Computed values

| compound | system | method | remark | net spin within the atom's Voronoi cell [electrons] |
|---|---|---|---|---|
| silicon (Si) | C_{Si}-N_{Si}, charge 0, spin 1/2, about C3v symmetry, nucleus: Si with 4 Si at 2.35 to 2.36 Å, 6.14 Å from the atom with the most spin, mean of 3 alike | r2SCAN on HSE06 geometries | sensitive to the k-mesh | 0.008 |